Q: What does r2SCAN give for V2W2GeC3 in P-6m2 (no spin)?
A: The density is 10.82 g/cm3, the atomization energy per atom is 6.73 eV atom⁻¹ and the density of states at the Fermi level is 0.206 per eV per atom.

Task: estimate the r2SCAN result for Cu2MnZn in F-43m.
Answer: average volume per atom 12.7 A^3/atom

Q: What does r²SCAN+rVV10 give for WNiP2 in P63/mmc?
A: The magnetic moment is 0.00 Bohr magnetons per atom.

Task: estimate the r2SCAN result for ScZr6In in P-6m2.
Answer: shear modulus of elasticity 44 GPa and tensile modulus 114 GPa

Task: estimate the r2SCAN result for CrMn2Rb2S4 in Ibam.
Answer: largest site-resolved magnetic moment 3.91 μB, magnetization 0.00 T and energy by which FM order is favored over the best competing order -312 meV per magnetic atom

Task: estimate the r2SCAN result for NaLiBa2H6 in R-3m.
Answer: calculated band-gap energy 3.25 eV

Q: What does r2SCAN give for CaLa2TiO6 in P21/c?
A: The high-frequency dielectric constant ε∞ (r2SCAN) is 4.70.

As measured, MnO (Fm-3m) has a density of 5.39 g/cm³ (single crystal, 298 K).
Task: estimate the r²SCAN+U+rVV10 result for MnO in P42/mnm.
Answer: density 4.28 g/cm3 and energy relative to the most stable decomposition products 65 meV/atom

Q: What does r2SCAN give for As2CaIr2 in I4/mmm?
A: The density is 10.02 g/cm3, the atomization energy per atom is 5.04 eV atom⁻¹ and the density of states at the Fermi level is 0.36 per eV per atom.

Q: What does r²SCAN+U give for FeTiF6 in P-1?
A: The average volume per atom is 13.4 A^3/atom.

Task: estimate the PBE result for La2O2Se in Pnma.
Answer: magnetic moment 0.00 Bohr magnetons per atom

Task: estimate the PBE result for Be2Zr in P6/mmm.
Answer: average volume per atom 13.6 A^3/atom

Q: What does r2SCAN give for GeIr in P63/mmc?
A: The bulk modulus B is 207 GPa.

Q: What does r2SCAN give for As2CaSc in R-3m (no spin)?
A: The bulk modulus B is 66 GPa.

Q: What does HSE06 give for La2SeI4 in C2/m?
A: The calculated band-gap energy is 1.86 eV.

Task: estimate the r2SCAN result for CuGaGeS4 in I-4.
Answer: formation energy per atom -0.58 eV atom⁻¹